## LaAsO3 [P2_1/m]
r²SCAN results
rms displacement along one axis at 0 K (La): 0.035 Å
rms displacement along one axis at 0 K (As): 0.037 Å
rms displacement along one axis at 0 K (O): 0.062 Å

## Zn2SnSiAs4 [I-4]
r²SCAN results
rms displacement along one axis at 0 K (Zn): 0.048 Å
rms displacement along one axis at 0 K (Sn): 0.038 Å
rms displacement along one axis at 0 K (Si): 0.049 Å
rms displacement along one axis at 0 K (As): 0.041 Å

## Sr3GaRhO6 [R-3c]
r²SCAN results
rms displacement along one axis at 0 K (Sr): 0.038 Å
rms displacement along one axis at 0 K (Ga): 0.037 Å
rms displacement along one axis at 0 K (Rh): 0.029 Å
rms displacement along one axis at 0 K (O): 0.058 Å

## Ba3Sc2MoO9 [P-3m1]
r²SCAN results
rms displacement along one axis at 0 K (Ba): 0.036 Å
rms displacement along one axis at 0 K (Sc): 0.039 Å
rms displacement along one axis at 0 K (Mo): 0.030 Å
rms displacement along one axis at 0 K (O): 0.060 Å